Calculated properties

HSEsol run on TlInCd2F4Cl2 (I4mm) (remark: doubtful: it includes the strain energy of another functional's geometry) finished: mixing enthalpy with respect to P4mm TlCdF2Cl and P4mm InCdF2Cl = 1.172 meV per atom